First-principles data

Q: What does PBEsol give for Sn$_5$PbSe$_6$ [C2/m]?
A: The shear modulus (VRH average) is 31.91 GPa, the Young's modulus E in the Hill approximation is 80.32 GPa, the Poisson's ratio (Hill) is 0.259, the polycrystalline P-wave velocity is 3.848 km/s, the transverse wave speed c$_T$ in a polycrystalline solid is 2.196 km/s and the elastic-constant Debye temperature T$_D$ is 243.2 K.

Q: What does PET-OMat-S (machine-learned potential) give for Pb$_4$CaBa [Pnma]?
A: The average volume per atom is 35 Å3/atom.

Q: What does MACE-MPA-0 (machine-learned potential) give for GaCrF$_6$ [R$\bar{3}$]?
A: The average volume per atom is 13 Å3/atom.

Task: estimate the BEEF-vdW result for In$_3$AgAs$_2$S$_2$ [P$\bar{4}$m2].
Answer: lowest optical phonon frequency at Γ (imaginary shown as negative) 34.73 cm⁻¹

Task: estimate the PET-OMat-S (machine-learned potential) result for Ag$_2$Nb$_5$ [I4/mmm] (-1.2% biaxial strain in the (110) plane).
Answer: average volume per atom 18 Å3/atom

Task: estimate the r2SCAN+D3(BJ) result for C$_{18}$F$_{12}$ [C2/c].
Answer: mean radius of the first coordination shell around the fluorine site 1.330 Å

Task: estimate the HSE06+D3 result for C$_3$H$_2$F$_6$O$_4$S$_2$ [P2$_1$] (at 1 GPa).
Answer: calculated E$_g$ (direct) 7.218 eV

Q: What does HSE06 give for CsRbPdH4 [I-4m2]?
A: The electron effective mass m* is 0.71 mₑ.

Task: estimate the PET-OMat-S (machine-learned potential) result for BaCaAu2As2 [P-3m1] (remark: without LO-TO splitting).
Answer: maximum zone-center phonon frequency (no LO-TO splitting) 174 cm⁻¹

Task: estimate the HSE06+D3(BJ) result for C$_2$Cl$_{16}$Si$_6$ [P$\bar{1}$].
Answer: average volume per atom 24 Å3/atom

Q: What does HSE06 give for Hg$_2$Cd$_5$S$_7$ [R3m] (on the lattice of Cd5Hg2Se7)?
A: The calculated E$_g$ (direct) is 1.095 eV.

Q: What does r2SCAN give for Al$_2$La$_8$Sb$_2$SeS$_3$ [C2/m]?
A: The density of states within about 0.4 eV of the Fermi energy is 0.514 states/eV per atom.

Q: What does HSE06+D3 give for SeF$_6$ [Im$\bar{3}$m] (at 6 GPa)?
A: The calculated E$_g$ (direct) is 7.005 eV.

Q: What does mBEEF give for CuFr$_2$F$_5$ [P4/mmm]?
A: The net magnetic moment μ is 0.2 μB per atom.

Task: estimate the PBEsol result for PdNiYb$_2$Sb$_2$ [P$\bar{4}$m2] (remark: doubtful: the cells may be in different spin or electronic states, so their differences needn't come from the stated change).
Answer: bulk modulus B$_0$ 86 GPa

Q: What does r2SCAN give for Ti2MoN3 [Immm] (at 3 GPa)?
A: The density of states within about 0.2 eV of the Fermi energy is 0.411 states/eV per atom.

Q: What does MACE-MPA-0 (machine-learned potential) give for SrCo2SiGe [No. 107] (remark: without LO-TO splitting)?
A: The maximum zone-center phonon frequency (no LO-TO splitting) is 330 cm⁻¹.

Task: estimate the PBEsol result for B3 ZnO.
Answer: lattice parameter along the a axis 4.551 Å, ρ$_{calc}$ 5.734 g/cm^3, average nearest-neighbour interatomic distance 1.971 Å, minimum first-shell distance around O 1.971 Å and d$_{max}$ from O to its first coordination shell 1.971 Å
As measured, ZnO (F-43m) has a = 4.47 Å (zinc-blende). As measured, ZnO (zincite, P63mc) has a density of 5.606 g/cm³.

Task: estimate the HSE06 result for SnAgCa$_4$N$_2$ [Amm2] (remark: doubtful: it includes the strain energy of another functional's geometry).
Answer: formation enthalpy -0.7 eV/atom

Q: What does rVV10 give for TaS$_3$ [Cmcm]?
A: The density of states within about 0.2 eV of the Fermi energy is 0.238 states/eV per atom.

Task: estimate the N12-SX result for Se$_2$S [P1] (-1.2% biaxial strain in the (001) plane).
Answer: calculated E$_g$ (direct) 2.484 eV

Task: estimate the AM05 result for SiGe$_7$ [P$\bar{4}$m2] (+3% uniaxial strain along [001]).
Answer: elastic strain energy 6.129 meV/atom and uniaxial stress (tension positive) 2.875 GPa

Q: What does TM give for ZnMgSrSi$_2$ [P4$_2$/mmc]?
A: The density of states within about 0.2 eV of the Fermi energy is 0.309 states/eV per atom.

Task: estimate the EAM (force field) result for FePt3Ni3 [R3m].
Answer: bulk modulus B$_0$ 184 GPa